First-principles data

Q: What does LAK ΔSCF on r2SCAN geometries give for the O atom (of those within 4 Å) whose 1s level changes most at an O vacancy holding one H (charge -1; with two electrons trapped on metals) in amorphous In-Ga-Zn oxide (In:Ga:Zn = 3:1:2) (remark: not checked against measurements; a learned potential made the glass; most sites may ionize in a larger cell; some sites include a lasting rearrangement of the glass; most sites are probably less stable than at charge +1)?
A: The O 1s ΔBE spread (1σ over 10 sites) is 0.48 eV.

Q: What does HSE06 ΔSCF on r2SCAN geometries give for the O atom (of those within 4 Å) whose 1s level changes most at interstitial H (charge -1) in amorphous Ga-Zn oxide (Ga:Zn = 1:1) (remark: not checked against measurements; a learned potential made the glass; some sites include a lasting rearrangement of the glass; most sites probably have a lower form)?
A: The O 1s ΔBE spread (1σ over 8 sites) is 0.38 eV.